Calculated properties

When magnesium at the Σ5 (210)[001] symmetric tilt grain boundary in bcc molybdenum (one solute atom per 0.89 nm²) is calculated with DFT (r2SCAN) (remark: only its sign was checked against measurements), the solute-induced change in the work of separation per solute atom in the Rice-Wang model, lowest-energy site on either fracture surface (negative = embrittling) is -1.61 eV and the ΔW_sep per unit area with the solute on its preferred fracture surface, at the most stable site is -0.29 J/m².
We ran DFT (r2SCAN) on fluorine segregated at the Mo(110)∥TiN(001) coincidence interface (one solute atom per 0.84 nm², matched at 12:10 surface cells, rotated by 26.2°, TiN strained by -1.9% and -4.1%) (remark: this method missed its lab check; an idealized interface, with no sites tried inside the TiN; the fracture surfaces are metastable) and found that its ΔW_sep per solute atom (Rice-Wang), solute on the Mo fracture surface, negative for embrittlement is -2.59 eV and its ΔW_sep (solute on the Mo fracture surface) is -0.49 J/m².
We ran DFT (r2SCAN) on P replacing Si at the coherent interface between C54-TiSi2(001) and O-terminated α-quartz SiO2(0001) (one solute atom per 0.59 nm², matched at 1:1 surface cells, rotated by 0.1°, SiO2 strained by -2.9% and -3.4%, with a the shortest axis and c the longest) (remark: this method missed its lab check; an idealized interface, with no sites tried inside the SiO2; the host has moments that may be an artifact; the conductor would break within itself first; the fracture surfaces are metastable; the bare oxygen-rich face may have a lower form) and found that its change in Griffith work of interfacial separation per solute atom (Rice-Wang, negative if embrittling), solute on the TiSi2 fracture surface is -0.32 eV and its areal change in work of separation caused by the solute (negative if embrittling), solute on the TiSi2 fracture surface is -0.09 J/m².
When Pt at the Cu(111)/β-Si3N4(0001) coincidence interface (one solute atom per 0.50 nm², matched at 9:1 surface cells, rotated by 0°, Si3N4 strained by -0.3% and -0.3%) is calculated with DFT-PBEsol (remark: the same calculation in r2SCAN missed its lab check; an idealized interface, with no sites tried inside the Si3N4; the conductor would break within itself first; the fracture surfaces are metastable), the ΔW_sep per solute atom (Rice-Wang), solute on the Cu fracture surface, negative for embrittlement is 0.14 eV.
When S on the Ru site at the coincidence interface between RuAl(110) and Si-terminated 3C-SiC(111) (one solute atom per 1.64 nm², matched at 13:20 surface cells, rotated by 16.1°, SiC strained by 0.8% and -1.3%) is calculated with RPBE (remark: the same calculation in r2SCAN missed its lab check; an idealized interface, with no sites tried inside the SiC; includes a transfer of charge that parted faces wouldn't have), the change in Griffith work of interfacial separation per solute atom (Rice-Wang, negative if embrittling), solute on the SiC fracture surface is -2.35 eV.
We ran DFT-PBEsol on Si substituting for Al at the Σ5 (310)[001] symmetric tilt grain boundary in θ-CuAl2 (one solute atom per 0.91 nm²) (remark: not checked against measurements) and found that its Rice-Wang embrittlement energy per solute atom, signed negative for embrittlers and positive for cohesion enhancers, solute not redistributed after cleavage is 0.05 eV.
When N at the coherent Rh(111)/Ru(0001) interface (one solute atom per 0.75 nm², matched at 1:1 surface cells, rotated by 0°, Ru strained by -0.6% and -0.6%) is calculated with DFT-PBEsol (remark: the same calculation in r2SCAN missed its lab check; an idealized interface, with no sites tried inside the Ru; the conductor would break within itself first), the ΔW_sep per solute atom (Rice-Wang), solute on the Rh fracture surface, negative for embrittlement is -2.11 eV.
We ran RPBE on a C_Si substitutional defect at the Σ5 (310)[001] symmetric tilt GB in CoSi2 (fluorite) (one solute atom per 0.89 nm²) (remark: not checked against measurements; the host has moments that may be an artifact; the fracture surfaces are metastable) and found that its solute-induced change in the work of separation per solute atom in the Rice-Wang model, lowest-energy site on either fracture surface (negative = embrittling) is -0.30 eV.